1. Hf$_2$NbGa, thin film exposing the (110) face, approximately 7 Å thick: GGA-PBEsol lattice parameter along the a axis 4.859 Å, b lattice parameter 6.286 Å, mean nearest-neighbor separation 2.844 Å, out-of-plane distance between the outermost atoms 5.227 Å
2. RuNi3Si4 (space group R3), Bi substituting for Si (next to 6 Ni, 1 Ru and 6 Si), 1 in 16: r²SCAN lattice parameter along the a axis 6.409 Å, unit-cell parameter c 8.093 Å, average nearest-neighbor distance at the 13-coordinate dopant site 2.778 Å, ΔV/V (per-atom volumes) 4.112 %